First-principles data

formula  system  functional  remark  log k (base 10, s⁻¹) referenced to the adsorbed state, T = 400 °C
α-cristobalite SiO2(101) surface with a single-silanol density of 4.9 nm⁻²  reaction O-VCl3* + H2O → O-VCl2(OH)* + HCl (co-reactant's ligand exchange; following O-H* + VCl4 → O-VCl3* + HCl; the grafted V is bonded to one O and one OH of the surface), in-plane supercell area 1.63 nm²  transition-state theory on HSE06-D3(BJ)//r²SCAN+rVV10  r2SCAN+rVV10 missed its lab check on barriers; the products lie above the transition state  7.4